Calculated properties

Compound, Space group, System, Theory, Computed E_g^dir [eV]
ScAlO3, Cm, lattice fixed to that of ScGaO3, GGA-PBE, 3.051
Ge2SSe, -, "2D slab, in-plane ε_xx = ε_yy = +0.5%", HSE06 hybrid DFT, 1.561